Simulation summary

Q: What does r2SCAN+U give for Y<sub>2</sub>Mo<sub>2</sub>O<sub>7</sub> (space group I4<sub>1</sub>/a)?
A: The stiffness coefficient c<sub>11</sub> is 315 GPa, the stiffness coefficient c<sub>12</sub> is 145 GPa, the stiffness coefficient c<sub>13</sub> is 129 GPa, the stiffness coefficient c<sub>33</sub> is 321 GPa, the stiffness coefficient c<sub>44</sub> is 88.5 GPa and the stiffness coefficient c<sub>66</sub> is 103 GPa.

Task: estimate the r2SCAN+rVV10 result for C<sub>24</sub>H<sub>22</sub>O<sub>4</sub> (space group P-1).
Answer: stiffness coefficient c<sub>44</sub> 15.5 GPa, stiffness coefficient c<sub>55</sub> 10.3 GPa, stiffness coefficient c<sub>66</sub> 6.0 GPa, stiffness coefficient c<sub>14</sub> -0.5 GPa, stiffness coefficient c<sub>15</sub> -0.3 GPa and stiffness coefficient c<sub>16</sub> 1.1 GPa

Q: What does r2SCAN give for LaCF (space group C2/m)?
A: The stiffness coefficient c<sub>46</sub> is 5.5 GPa.

Q: What does r2SCAN give for Ti<sub>2</sub>FeSi<sub>2</sub> (space group C2/m)?
A: The stiffness coefficient c<sub>46</sub> is -11.4 GPa.

Task: estimate the r2SCAN+rVV10 result for C22H24Eu2O16 (space group P-1).
Answer: stiffness coefficient c<sub>24</sub> 1.5 GPa, stiffness coefficient c<sub>25</sub> -2.5 GPa, stiffness coefficient c<sub>26</sub> 4.6 GPa, stiffness coefficient c<sub>34</sub> 14.2 GPa, stiffness coefficient c<sub>35</sub> -5.5 GPa and stiffness coefficient c<sub>36</sub> -2.8 GPa

Task: estimate the r2SCAN result for Y2Zn3Sn3 (space group Pmmm).
Answer: stiffness coefficient c<sub>11</sub> 111 GPa, stiffness coefficient c<sub>12</sub> 48.3 GPa, stiffness coefficient c<sub>13</sub> 52.9 GPa, stiffness coefficient c<sub>22</sub> 103 GPa, stiffness coefficient c<sub>23</sub> 39.6 GPa and stiffness coefficient c<sub>33</sub> 109 GPa

Q: What does r2SCAN+rVV10 give for C<sub>10</sub>H<sub>9</sub>NO<sub>4</sub> (space group P-1)?
A: The stiffness coefficient c<sub>45</sub> is 2.9 GPa, the stiffness coefficient c<sub>46</sub> is -7.8 GPa and the stiffness coefficient c<sub>56</sub> is -2.7 GPa.

Q: What does r2SCAN+rVV10 give for Sr<sub>2</sub>ZnP (space group Amm2)?
A: The stiffness coefficient c<sub>11</sub> is 75.0 GPa, the stiffness coefficient c<sub>12</sub> is 28.0 GPa, the stiffness coefficient c<sub>13</sub> is 27.5 GPa, the stiffness coefficient c<sub>22</sub> is 80.9 GPa, the stiffness coefficient c<sub>23</sub> is 23.0 GPa and the stiffness coefficient c<sub>33</sub> is 73.3 GPa.